Calculated properties

A neutral Se vacancy in ZnBe2Se3 [Cc] (site 4a at 0.14 0.1 0.39, Se-rich) was studied in r2SCAN meta-GGA, where its formation energy equals 3.9 eV.